First-principles data

DFT (r2SCAN) gives a neutral N interstitial in MoCo8 (I4/mmm) (27-atom cell) a mean density of states in a window of roughly ±0.4 eV centred on E_F of 1.027 states/eV per atom, an electron spin polarization in an energy window around E_F of -31.96 %, a net μ_spin per cell of 39.25 μ_B and a maximum spin magnetic moment on a single atom of 1.838 μ_B.
r2SCAN+rVV10 predicts that copper at the iron position in Al2Fe3Ge (P63/mmc) (1 in 18) has a mean density of states in a window of roughly ±0.4 eV centred on E_F of 0.476 states/eV per atom, an electron spin polarization in an energy window around E_F of -16.91 %, a net μ_spin per cell of 32.02 μ_B and a maximum spin magnetic moment on a single atom of 2.187 μ_B.
hybrid DFT (HSE06) predicts that a neutral missing tungsten atom in InWTi2 (P4/mmm) (32-atom cell) has a mean density of states in a window of roughly ±0.4 eV centred on E_F of 0.477 states/eV per atom.
HISS gives cadmium at the magnesium position in GaCuMg4 (I422) (1 in 16) a mean density of states in a window of roughly ±0.4 eV centred on E_F of 0.311 states/eV per atom.
rev-vdW-DF2 predicts that hP12-tungsten diboride (P63/mmc) has a mean density of states in a window of roughly ±0.4 eV centred on E_F of 0.273 states/eV per atom.
hybrid DFT (HSE06) gives P substituting for Te in Hf3Te (P1) (1 in 8) a mean density of states in a window of roughly ±0.4 eV centred on E_F of 0.485 states/eV per atom.
HISS predicts that gallium at the aluminum position (site 1 of 3) in Al4CuPt3Ca2 (C222) (1 in 12) has a mean density of states in a window of roughly ±0.4 eV centred on E_F of 0.344 states/eV per atom.
DFT (PBEsol) gives Ca2RhPt3Sn4 (P-4m2) a mean density of states in a window of roughly ±0.4 eV centred on E_F of 0.459 states/eV per atom.